First-principles data

Q: What does r²SCAN give for an O atom (bonded to 1 In and 3 Zn; 3.32 Å from the defect) at an O vacancy (charge 0; the missing O was bonded to 3 In and 2 Zn; nearest metals In at 1.5 Å, Zn at 2.2 Å, Zn at 2.3 Å, In at 2.6 Å and In at 2.6 Å) in a-In-Zn-O (cation ratio In:Zn = 1:5) (remark: not checked against measurements; a learned potential made the glass; with the core hole its sign may differ)?
A: The O 1s BE shift (initial state only) vs. mean O BE of the defect-free film is -0.32 eV and the defect-induced initial-state shift in the O 1s binding energy of the same atom is 0.08 eV.

Q: What does r²SCAN give for an O atom (bonded to 1 In, 2 Ga and 1 Zn; 3.23 Å from the defect) at interstitial H (charge +1; as a hydroxyl; nearest metals In at 2.3 Å, Zn at 2.4 Å, Zn at 2.4 Å, Ga at 2.7 Å and In at 2.8 Å) in InGaZnO4 (amorphous, quench rate = 3 K/ps) (remark: not checked against measurements; a learned potential made the glass; includes a lasting rearrangement of the glass; without the cell's charged background, about 0.2 eV higher per unit of positive charge; with the core hole its sign may differ)?
A: The O 1s BE shift (initial state only) vs. mean O BE of the defect-free film is 0.06 eV and the defect-induced initial-state shift in the O 1s binding energy of the same atom is 0.13 eV.

Task: estimate the r²SCAN result for an O atom (bonded to 3 Ga; 2.55 Å from the defect) (the higher in shift of 2 such) at an O vacancy holding one H (charge -1; as H on metal; the missing O was bonded to 3 Ga; nearest metals Ga at 1.6 Å, Ga at 1.9 Å, Ga at 2.4 Å, Ga at 3.2 Å and Ga at 3.5 Å) in Ga2O3 in the amorphous state (remark: not checked against measurements; a learned potential made the glass; metals trap two of the electrons, and in HSE06 such forms are almost never as stable as charge +1; without the cell's charged background, about 0.2 eV higher per unit of positive charge; with the core hole its sign may differ).
Answer: O 1s BE shift (initial state only) vs. mean O BE of the defect-free film 0.25 eV and defect-induced initial-state shift in the O 1s binding energy of the same atom 0.07 eV

Q: What does r²SCAN give for an O atom (bonded to 4 In; 2.77 Å from the defect) at an O vacancy (charge +2; the missing O was bonded to 3 In; nearest metals In at 1.7 Å, In at 2.3 Å, In at 2.4 Å, In at 3.1 Å and In at 3.3 Å) in amorphous In-Ga-Zn oxide (In:Ga:Zn = 10:1:1) (remark: not checked against measurements; a learned potential made the glass; includes a lasting rearrangement of the glass; without the cell's charged background, about 0.2 eV higher per unit of positive charge; with the core hole its sign may differ)?
A: The O 1s BE shift (initial state only) vs. mean O BE of the defect-free film is -0.24 eV and the defect-induced initial-state shift in the O 1s binding energy of the same atom is -0.02 eV.

Task: estimate the r²SCAN result for an O atom (bonded to 2 In, 1 Ga and 1 Zn; to 1 In, 1 Ga and 1 Zn without the defect; 3.69 Å from the defect) at an O vacancy (charge +2; the missing O was bonded to 1 In, 1 Ga and 2 Zn; nearest metals Zn at 2.4 Å, Zn at 2.4 Å, Ga at 2.6 Å, Zn at 3.3 Å and Ga at 3.4 Å) in amorphous In-Ga-Zn oxide (In:Ga:Zn = 1:1:2) (remark: not checked against measurements; a learned potential made the glass; includes a lasting rearrangement of the glass; without the cell's charged background, about 0.2 eV higher per unit of positive charge; with the core hole its sign may differ).
Answer: O 1s BE shift (initial state only) vs. mean O BE of the defect-free film -0.32 eV and defect-induced initial-state shift in the O 1s binding energy of the same atom -0.06 eV

Q: What does r²SCAN give for an O atom (neighbours Ga at 1.87 Å (which has 5 O), In at 2.10 Å (6 O), In at 2.10 Å (5 O); 2.39 Å from the defect) at an O vacancy (charge +2; the missing O was bonded to 3 In and 1 Zn; nearest metals In at 2.4 Å, In at 2.4 Å, In at 2.5 Å, Zn at 2.5 Å and Zn at 3.2 Å) in a-In–Ga–Zn–O with cation ratio In:Ga:Zn = 4:1:1 (remark: not checked against measurements; a learned potential made the glass; without the cell's charged background, about 0.2 eV higher per unit of positive charge; with the core hole its sign may differ)?
A: The O 1s BE shift (initial state only) vs. mean O BE of the defect-free film is 0.51 eV and the defect-induced initial-state shift in the O 1s binding energy of the same atom is 0.53 eV.

Task: estimate the r²SCAN result for an O atom (bonded to 2 Ga and 1 Zn; 3.31 Å from the defect) at an O vacancy holding one H (charge -1; as H on metal; the missing O was bonded to 1 In, 1 Ga and 2 Zn; nearest metals Ga at 1.5 Å, Zn at 1.9 Å, Zn at 2.6 Å, In at 2.7 Å and Ga at 3.6 Å) in a-In–Ga–Zn–O with cation ratio In:Ga:Zn = 1:3:2 (remark: not checked against measurements; a learned potential made the glass; it may ionize in a larger cell; metals trap two of the electrons, and in HSE06 such forms are almost never as stable as charge +1; without the cell's charged background, about 0.2 eV higher per unit of positive charge; with the core hole its sign may differ).
Answer: O 1s BE shift (initial state only) vs. mean O BE of the defect-free film -0.65 eV and defect-induced initial-state shift in the O 1s binding energy of the same atom -0.64 eV

Q: What does r²SCAN give for an O atom (bonded to 1 In and 2 Ga; 3.20 Å from the defect) at interstitial H (charge -1; as H on metal; nearest metals Ga at 1.5 Å, Ga at 3.0 Å, In at 3.0 Å, Ga at 3.1 Å and Ga at 3.2 Å) in a-In-Ga-O (cation ratio In:Ga = 3:1) (remark: not checked against measurements; a learned potential made the glass; usually not the lowest form at this charge; without the cell's charged background, about 0.2 eV higher per unit of positive charge; with the core hole its sign may differ)?
A: The O 1s BE shift (initial state only) vs. mean O BE of the defect-free film is -0.37 eV and the defect-induced initial-state shift in the O 1s binding energy of the same atom is -0.08 eV.